DFT results

When P3121 Se(10-10) on P63/mmc BaAgSb(10-12) is calculated with r2SCAN+rVV10 with HSE06 band edges, the valence band step from BaAgSb to Se is -1.48 eV and the conduction band step from BaAgSb to Se is -0.258 eV.
When Fm-3m RbBr(100) on P63/mmc K3As(0001) is calculated with r2SCAN+rVV10 with HSE06 band edges, the valence band step from K3As to RbBr is -3.97 eV and the conduction band step from K3As to RbBr is 0.659 eV.
We ran r2SCAN+rVV10 with HSE06 band edges on P63/mmc InSe(0001) on P63/m Ca5P3O12F(11-20) and found that its valence band step from Ca5P3O12F to InSe is 1.62 eV and its conduction band step from Ca5P3O12F to InSe is -4.80 eV.
We ran r2SCAN+rVV10 with HSE06 band edges on Fm-3m KBr (100) deposited on P-4m2 InGaSb2 (100) [zincblende (110)] and found that its valence band step from InGaSb2 to KBr is -3.00 eV and its conduction band step from InGaSb2 to KBr is 2.40 eV.